DFT results

ZrV6Ga6 [Immm, #71] by DFT (r2SCAN) => formation energy from the elements -0.30 eV atom⁻¹
Ti5ZnIn2 [I4/mmm, #139] by DFT (r2SCAN) => formation energy from the elements -0.17 eV atom⁻¹
Tl3NpI2Br6 [C2/m] by r2SCAN+U => formation energy from the elements -1.10 eV atom⁻¹
La5B3O13 [P63/m] by DFT (r2SCAN) => formation energy from the elements -3.18 eV atom⁻¹